| formula | symmetry | method | heat of formation [eV/atom] |
|---|---|---|---|
| trigonal KGeSb | P3m1, no. 156 | PET-MAD-S 1.6+D3(BJ) (machine-learned potential) | -0.36 |
| rhombohedral NaAu2AlF6 | R-3, no. 148 | r²SCAN | -2.26 |
| MgSiP2 | Cm | TM | -0.35 |
| orthorhombic Na2AgAs | Cmcm, no. 63 | PET-OMAD-S+D3(BJ) (machine-learned potential) | -0.35 |